crystal, symmetry, case, method, remark, result
amorphous InGaZnO4 with a low mass density of 5.24 g cm⁻³, -, "O atom (bonded to 2 Ga and 1 Zn; 3.00 Å from the defect) at an O vacancy holding two H (charge +2; as one H on metal and a hydroxyl; the missing O was bonded to 2 Ga and 1 Zn; nearest metals Ga at 1.7 Å, Ga at 1.9 Å, In at 4.0 Å, Ga at 4.0 Å and Zn at 4.2 Å)", r²SCAN, such values missed their lab check; a learned potential made the glass, oxygen-17 quadrupolar coupling C_Q 4.71 MHz; quadrupolar asymmetry parameter η_Q 0.49
surface reaction RhCl(CO)2* → Rh(CO)2* + Cl* on the Si-terminated MnP-type RhSi(011) surface (axes b < a < c), -, -, harmonic transition-state theory on RPBE//rev-vdW-DF2, it probably has a faster way to split, "decadic logarithm of the forward rate coefficient in s⁻¹ at 200 °C 12.4; decadic logarithm of the forward rate coefficient in s⁻¹ at 300 °C 12.5; decadic logarithm of the forward rate coefficient in s⁻¹ at 400 °C 12.6; log10 of the reverse rate constant in s⁻¹ at 300 °C, per site at unit coverages 3.3; reactive sticking coefficient at 300 °C (log10) 0.0"
dissociative electron capture by MgH(NH2) in the gas phase giving MgH + NH2⁻, -, -, B2GP-PLYP-D3(BJ)//ωB97X-D3(BJ), not checked against measurements, 0 K thermochemical threshold energy 2.94 eV
O vacancy near the nitrided SiO2/4H-SiC interface (polar faces), -, "4.3 Å into the amorphous SiO2 from interface 2, the C face, (000-1), of 4H-SiC against nitrided SiO2, at a site bonded to 2 Si, Fermi level at the VBM of 4H-SiC, against O2 molecules", HISS, one site in one model; not converged with the cell's size; not checked against measurements, "formation energy, charge state +2 5.27 eV"
intermediate in the aqueous cleavage of the Si-O bond of Si(OSiH3)2(SiH3)-OSiH3 (a cluster model of silicon's native oxide) by water, -, "3 further explicit waters, in pure water, associative path; at this point: adduct", B3LYP-D4/C-PCM, -, d(Si–O) for the bond to the leaving group 1.870 angstrom
(100) surface of copper carrying 5.9 Cl per nm² on the terrace, -, "etch step *CuCl + *Cl → CuCl2(g) (the Cu is an adatom, and takes Cl from the terrace), surface unit cell of 1.01 nm²", rev-vdW-DF2//r2SCAN+rVV10, not checked against measurements; its electronic state is in doubt; the open-shell product is less sure, ΔE to the separated products 2.85 eV; product desorption energy 3.16 eV
H-covered 4H-SiC(0001), -, "reaction NH3(g) + H* → NH2* + H2(g) (exchange with a surface group; the two bonds swap partners) at a surface Si atom, 0.98 nm² cell", HSE06-D3(BJ)//r2SCAN+rVV10, not checked against measurements, "forward reaction barrier from the adsorbed state 1.37 eV; transition state energy with respect to the isolated reactants 1.24 eV; energy barrier of the reverse surface reaction, from adsorbed products 1.76 eV; E_a,overall incl. desorption (largest energy increase from any state to a later one) 1.37 eV"
a 6-atom Al cluster on bare InP(110), -, "lowest form found, unreacted with the surface", PBEsol, the same calculation in r2SCAN+rVV10 missed its lab check; may include a change of the surface itself; rests on an intact structure that is metastable against reacting with the surface; the flat form isn't level, energy released per atom when isolated adatoms aggregate into the cluster (positive if exothermic) 0.51 eV; dissociation energy for loss of one atom as an isolated adatom 0.85 eV; energy per metal atom referenced to the bulk phase of the metal 0.61 eV; E_b/n relative to isolated gas-phase atoms (positive = bound) 3.20 eV; fragmentation energy into adsorbed clusters of 4 and 2 atoms 1.08 eV; fragmentation energy into adsorbed clusters of 3 and 3 atoms 1.25 eV
c-Si, -, "Zr at an interstitial site, most stable configuration on the diffusion path", r²SCAN, this method missed its lab check, "diagonal component of the isotropic elastic dipole tensor, P_11 = P_22 = P_33 (charge state +1, E_F at VBM, positive for lattice expansion) 9.8 eV"
m-phase ZrO2(010) film between TiN(001) contacts with 5.5 added oxygen atoms per square nanometer, -, O atom (bonded to 1 Ti at 1.77 Å and 1 Zr at 1.99 Å with an angle of 143°; 3.9 Å from the defect's centre; 1.8 Å into the monoclinic ZrO2(010) from the electrode's outer plane) at Al on Zr's site (3.4 Å into the monoclinic ZrO2(010) from the electrode's outer plane) in a stack, PBEsol ΔSCF on r2SCAN geometries, atoms' shifts narrowly missed their lab check; one small model of the interface; includes a wider rearrangement of the stack; atoms move off their sites; the oxide's binding energies are probably too high, "E_B(O 1s) relative to E_F, calibrated to one measured peak 529.72 eV"
rock salt Al0.67Sc0.33N with Gd on 2.08% of the cation sites, -, "stress-free, one quasi-random Al31Sc16GdN48 cell", HSE06 on r2SCAN+rVV10 geometries, this method missed its lab check; 4f levels left out, computed band gap E_g (counting any defect levels) 2.25 eV
Sb(C3H2O4)(OH)2(H2O)⁻ (aq), -, "seesaw, singlet, ligand bound by 1 carboxyl O; ligand, in any protonation state: malonate", ωB97M-V/SMD//B3LYP-D4 with no outer waters, -, E_HOMO -9.596 eV; lowest unoccupied MO energy (orbital may be spatially diffuse) 0.864 eV; ΔE_solv (continuum model) -312.5 kJ/mol; molecular dipole moment referenced to the center of mass 17.53 D
interstitial hydrogen near the Si(001)/SiO2 interface (model 2), -, "depth 0.4 Å in Si (interface 2), bonded to 2 Si in charge state +1 and to 1 Si in charge state -1", HSE06, one site in one model; its depth differs with its charge; this method missed its lab check, "trap energy E_T − E_V for the +1/-1 transition, referenced to the Si valence band 0.86 eV; CTL (+1/-1) depth below the Si CBM 0.27 eV; ε(+1/-1) − E_VBM, a-SiO2 4.59 eV; conduction band minimum of amorphous SiO2 minus the (+1/-1) charge transition level 2.88 eV"
anatase TiO2 with 1 Sc for Ti and 1 interstitial H in 16 formula units, -, "lowest arrangement found, stress-free, space group Pm, the ideal anatase cell's axes a ≤ b", PBEsol, not checked against measurements, a 3.780 angstrom; b-axis length 3.789 angstrom; c 9.613 angstrom; volume per formula unit 34.42 Å3; greatest deviation of any interaxial angle from 90° 0.2 degrees
gas-phase bond fission of TaF(NH2) yielding Ta(NH2) + F, -, -, CCSD(T)//ωB97X-D3(BJ), not checked against measurements; a ground state's spin is unsure, "bond strength (BDE, 0 K) 6.52 eV"
polar orthorhombic (Pca21) Hf0.5Zr0.5O2 with Sr on 3.12% of the cation sites and compensating vacancies on 1.56% of the O sites, -, "(111) film at +2% biaxial strain, one quasi-random Zr16Hf15SrO63 cell", LDA, not checked against measurements, lattice constant a 5.246 angstrom; b-axis lattice constant 5.046 angstrom; lattice parameter c 5.069 angstrom
SiCl4-adsorbed slab of hydroxylated β-Ga2O3(010) with 5.8 terminal OH and 5.8 bridging OH per nm², -, "coverage 0.73 per nm², reacted: split into SiCl3 (on O) and Cl (on Ga), 1 Si-Cl bond opened", r2SCAN+rVV10, not checked against measurements; other products may be lower, reactive adsorption energy E_ads vs. gas-phase adsorbate (more negative = stronger binding) -2.00 eV
"substrate-free HfO2 film with a thickness of 8 cation layers, cut parallel to the (101) plane of the polar Pca21 crystal", -, "polar axis along c, 1×2 cell, F⁻ adsorption on the positive face and F-for-O substitution on the negative face, 3 of each per 73 Å² cell", r2SCAN+rVV10, not checked against measurements, "mean bond length of F bound to 1 cation (at the polarization's negative face) 1.92 Å; mean Bader charge of F bound to 1 cation (at the polarization's negative face) -0.70 e; avg. F bond length (F CN = 2, negative polar face) 2.14 angstrom; average net Bader charge of F with 2 cation neighbors at the P− surface -0.77 e; avg. O bond length (O CN = 2, negative polar face) 2.01 angstrom; average net Bader charge of O with 2 cation neighbors at the P− surface -1.31 e"
the aqueous cleavage of the Si-H bond of Si(SiH3)3-H (a cluster model of silicon) by OH⁻, -, "3 further explicit waters, etchant at 1 mol/L, associative path", DLPNO-CCSD(T)/CBS//B3LYP-D4 plus ωB97M-V/SMD solvation, this method missed its lab check; the change with temperature is unreliable, lg(k/s⁻¹) per bond from Eyring theory at 80 °C and c(etchant) = 1 mol/L -1.6
Zr3Rh5, Cmcm, "crystal structure from r²SCAN, cell edges b, c, a in order of increasing length", r2SCAN + spin-orbit coupling + Boltzmann transport with a constant mean free path, the same calculation in r2SCAN missed its lab check; a component's sign depends on the scattering that is assumed, "normal Hall coefficient at 295 K (low field along a, negative for n-type conduction) 0.623 ×10⁻¹⁰ m³/C; initial slope dρ_H/dB of the ordinary Hall resistivity for B ∥ b at 295 K (negative if electron-like) -0.334 ×10⁻¹⁰ m³/C; ordinary part of the weak-field Hall coefficient at 295 K for H//c (R_H < 0 if electron-like) 0.686 ×10⁻¹⁰ m³/C; ordinary Hall effect (OHE) coefficient averaged over orientations at 295 K (weak field, negative for electrons) 0.325 ×10⁻¹⁰ m³/C"
the reaction TiCpCl2* + AlH(CH3)2Cl* → TiHCpCl2* + Al(CH3)2Cl* on Al-terminated γ-TiAl(110), -, -, optB88-vdW//rev-vdW-DF2, this method puts whole depositions too far uphill; a bond is so stretched that an adsorbate may be little more than its pieces, "reaction energy E_rxn, non-interacting separate adsorbates -0.26 eV"
gas-phase dissociation EtCp → C5H4 (SMILES [C]1C=CC=C1) + C2H5, -, parent molecule: ethylcyclopentadienyl radical, CCSD(T)//ωB97X-D3(BJ), not checked against measurements, "bond strength (BDE, 0 K) 4.42 eV"
"Mo(110), with half a layer of O in threefold hollows (2×1)", -, "surface Mo atom (bonded to O and 10 Mo, and to C of the adsorbate; 1.0 Å below the adsorbate-free surface's top heavy atom) beside intact adsorbed tricarbonyl(2,3-dimethylbutadiene)ruthenium, coverage 0.89 per nm²", r2SCAN ΔSCF on r2SCAN+rVV10 geometries, "its lab check passed, but had no case like this; at best metastable, as a reacted form is lower", "E_B(Mo 3d5/2) (E_F = 0, calibrated to one experimental line) 228.26 eV; Mo 3d5/2 BE shift from the substrate signal 0.36 eV; initial-state term of ΔE_B(Mo 3d5/2) relative to the substrate line 0.52 eV; final-state contribution to the Mo 3d5/2 core-level shift relative to the substrate peak -0.16 eV"
isolated Ge⁰–Se⁰ atom pair, -, "energies in the center-of-mass system, classical scattering by the repulsive branch of the lowest state identified", scalar-relativistic Hartree-Fock, not checked against measurements, momentum transfer cross-section σ_mt at a collision energy of 100 eV 3.96 Å²; momentum transfer cross-section σ_mt at a collision energy of 300 eV 2.44 Å²; momentum transfer cross-section σ_mt at a collision energy of 1000 eV 1.37 Å²; momentum transfer cross-section σ_mt at a collision energy of 3000 eV 0.710 Å²
amorphous In-Ga-Zn-O (In:Ga:Zn = 1:2:1), -, "O atom (bonded to 1 Ga and 3 Zn; 2.86 Å from the defect) at an O vacancy (charge +2; the missing O was bonded to 1 In, 1 Ga and 1 Zn; nearest metals Zn at 2.1 Å, Ga at 2.7 Å, In at 2.9 Å, Zn at 3.4 Å and Ga at 3.5 Å)", r²SCAN, "such values missed their lab check; a learned potential made the glass; includes a lasting rearrangement of the glass; the sign means little, as η is near 1", oxygen-17 quadrupolar coupling C_Q -0.87 MHz; quadrupolar asymmetry parameter η_Q 1
polar o-phase (Pca21) Hf0.5Zr0.5O2 containing uncompensated O vacancies at a site concentration of 4.69%, -, "0 GPa, Hf16Zr16O61 quasirandom supercell, single configuration", PBEsol, not checked against measurements, computed band gap E_g (counting any defect levels) 1.25 eV
reaction Ti(CH3CH(CH3)O)2* + H* → Ti(CH3CH(CH3)O)* + CH3CH(CH3)OH* on N/Ti-terminated TiN(100), -, -, optB88-vdW//rev-vdW-DF2, this method puts whole depositions too far uphill, "reaction energy E_rxn, non-interacting separate adsorbates 2.21 eV"
amorphous In-Ga-Zn oxide (In:Ga:Zn = 2:1:1), -, "H atom (neighbours Zn at 1.67 Å (which has 4 O), In at 1.94 Å (4 O); nearest O at 2.53 and 2.73 Å; H at 2.11 Å) at an O vacancy holding two H (charge +1; as two H on metals; the missing O was bonded to 1 In, 1 Ga and 2 Zn; nearest metals In at 1.8 Å, Zn at 2.2 Å, Zn at 2.2 Å, Ga at 2.3 Å and Zn at 3.5 Å)", r²SCAN, a learned potential made the glass; the structure isn't a minimum in HSE06; this form is never the stable one in HSE06, N_s↑ − N_s↓ in the atom's PAW sphere 0.119 electrons
TiO2 termination of the clean tetragonal SrTiO3(001) surface, -, "etch step *OH + *OH → *O + H2O(g) (H2O forming from OH and a neighbouring OH; once the site has reacted with 2 HF), surface unit cell of 1.21 nm²", r2SCAN+rVV10, not checked against measurements, product desorption energy 0.54 eV
W in place of one Rh atom 4.0 Å below the Rh(110) surface, -, -, BEEF-vdW on rescaled rev-vdW-DF2 geometries, the same calculation in rev-vdW-DF2 missed its lab check on pure metals, "energy to replace one rhodium atom with tungsten using the elemental solids as reservoirs -1.14 eV; impurity segregation energy, E(this site) − E(same site type 5.2 Å deep) -0.08 eV"
buckled-dimer p(2×2) phase of the clean (100) face of germanium, -, "SiH4 adsorbed, surface cell area 1.28 nm², p = 10 Pa", transition-state theory on optB88-vdW//r2SCAN+rVV10, not checked against measurements, "log10 of the equilibrium fractional coverage of the molecular (non-dissociated) precursor state at 250 °C, ignoring its reactions -7.4"
zinc-blende ZnSe, F-43m, As at an interstitial site, r2SCAN with HSE06 band edges, a lower state may be missing; a further charge may be stable, lowest stable defect charge state -1 e